DFT results

Compound; Symmetry; System; Functional; Remark; Result
Cd2AsI; Pna21; -; HSE06 hybrid DFT; -; calculated band gap 1.56 eV
Rb3Tl3Bi2; Cmcm; (111) face; r2SCAN meta-GGA; perhaps lowered by a distortion; specific surface energy 0.16 J m⁻²